Computed values

According to DFT (PBEsol), a (11-20)-oriented ordered In0.2Ga0.4Al0.4As surface [R3m] (film thickness 6.1 Å) has a surface formation energy of 0.7 J/m^2. According to SevenNet-0 (machine-learned potential), a (111)-oriented face-centered cubic aluminum surface (film thickness 16.2 Å) has a surface formation energy of 0.6 J/m^2. In the lab, Al (Fm-3m) shows a mean surface energy of 0.98 J/m². According to DFT (PBE), a (110)-oriented AuLa surface [Pm-3m] (film thickness 5.3 Å) (remark: doubtful: it includes the strain energy of another functional's geometry) has a surface formation energy of 0.9 J/m^2. At the optB86b-vdW level, a (110)-oriented β-nickel monoaluminide surface (film thickness 12.1 Å) (remark: doubtful: it includes the strain energy of another functional's geometry) shows a surface formation energy of 1.8 J/m^2. According to PET-OMAD-S (machine-learned potential), the (11-20) surface of In2AlSb2As [P3m1] (6.6 Å film) has a surface formation energy of 0.5 J/m^2. According to PET-MAD-S 1.6 (machine-learned potential), a (110)-oriented Cu2AgPt surface [Pmm2] (film thickness 4.4 Å) has a surface formation energy of 1.4 J/m^2. At the DFT-LDA level, a (010)-oriented W3Ge2Si4 surface [C2/m] (film thickness 9.1 Å) shows a surface formation energy of 2.4 J/m^2. According to EAM (force field), a (100)-oriented NiCoFe surface [Imm2] (film thickness 4.9 Å) has a surface formation energy of 2.0 J/m^2. According to WC, the (111) surface of W [Im-3m] (7.3 Å film) (remark: doubtful: it includes the strain energy of another functional's geometry) has a surface formation energy of 4.0 J/m^2. As measured, W (bcc, Im-3m) has a mean surface energy of 2.8 J/m². According to DFT (PBEsol), the (10-10) surface of CoCuSn2 [P-3m1] (3.4 Å film) has a surface formation energy of 1.2 J/m^2. At the PET-OMat-S (machine-learned potential) level, a (11-20)-oriented NbVN2 surface [P3m1] (film thickness 6.2 Å) shows a surface formation energy of 1.3 J/m^2. At the PET-OMAD-S (machine-learned potential) level, a (110)-oriented B2 rhodium aluminide surface (film thickness 17.0 Å) shows a surface formation energy of 1.9 J/m^2. According to PET-MAD-S 1.6 (machine-learned potential), a (11-20)-oriented HgCd2S2Te surface [P3m1] (film thickness 4.3 Å) has a surface formation energy of 0.2 J/m^2. According to MACE-MPA-0 (machine-learned potential), a (100)-oriented FeSeS surface [Pmn21] (film thickness 6.9 Å) has a surface formation energy of 1.0 J/m^2. According to DFT (PBE), a (110)-oriented ZrSi2-type hafnium disilicide surface (film thickness 10.7 Å) has a surface formation energy of 1.8 J/m^2. According to r2SCAN meta-GGA, the (0001) surface of MoAlSi [P3212] (11.0 Å film) (remark: doubtful: it includes the strain energy of another functional's geometry) has a surface formation energy of 2.2 J/m^2. According to PET-MAD-S 1.6 (machine-learned potential), a (11-20)-oriented ZnSiAsSb surface [R3m] (film thickness 8.2 Å) has a surface formation energy of 0.7 J/m^2. According to DFT (PBEsol), a (11-20)-oriented BiAgAsI surface [R3m] (film thickness 6.2 Å) (remark: doubtful: it includes the strain energy of another functional's geometry) has a surface formation energy of 0.3 J/m^2. According to MACE-MPA-0 (machine-learned potential), a (110)-oriented Ni2Fe3 surface [C2/m] (film thickness 7.5 Å) has a surface formation energy of 2.5 J/m^2. According to DFT (PBEsol), a (110)-oriented Ga2CoRu surface [P4/mmm] (film thickness 8.2 Å) has a surface formation energy of 1.9 J/m^2. According to DFT (PBE), a (100)-oriented TiAl3-type Ga3Nb surface (film thickness 5.7 Å) has a surface formation energy of 1.5 J/m^2. According to DFT (PBEsol), the (11-20) surface of In2AlAs2Sb [P3m1] (8.7 Å film) has a surface formation energy of 0.5 J/m^2. At the r2SCAN meta-GGA level, a (100)-oriented t-hafnium oxide surface (film thickness 7.1 Å) shows a surface formation energy of 1.2 J/m^2. According to DFT (PBEsol), a (11-20)-oriented ordered CuGa0.5Al0.5O2 surface [P-3m1] (film thickness 7.3 Å) has a surface formation energy of 1.3 J/m^2. At the PET-OMat-S (machine-learned potential) level, the (11-20) surface of TiMoNH [R3m] (7.4 Å film) shows a surface formation energy of 2.2 J/m^2. According to PET-MAD-S 1.6 (machine-learned potential), a (001)-oriented PdCoSi2 surface [P21] (film thickness 9.2 Å) has a surface formation energy of 1.3 J/m^2. According to DFT (PBEsol), a (11-20)-oriented zinc silicon nitride surface [R-3m] (film thickness 8.5 Å) has a surface formation energy of 2.0 J/m^2. At the PBE+D3 level, the (100) surface of AlBP2 [C2/m] (17.6 Å film) (remark: doubtful: it includes the strain energy of another functional's geometry) shows a surface formation energy of 0.9 J/m^2. According to WC, a (0001)-oriented rhodium(III) oxide surface [R-3c] (film thickness 9.3 Å) (remark: doubtful: it includes the strain energy of another functional's geometry) has a surface formation energy of 1.4 J/m^2. At the DFT (PBEsol) level, a (110)-oriented CsCl-type iron monoaluminide surface (film thickness 6.0 Å) shows a surface formation energy of 2.3 J/m^2. At the MACE-MPA-0 (machine-learned potential) level, a (10-10)-oriented wurtzite indium antimonide surface (film thickness 16.1 Å) shows a surface formation energy of 0.4 J/m^2. According to DFT (PBE), a (11-20)-oriented InSc2 surface [P63/mmc] (film thickness 5.1 Å) has a surface formation energy of 1.1 J/m^2.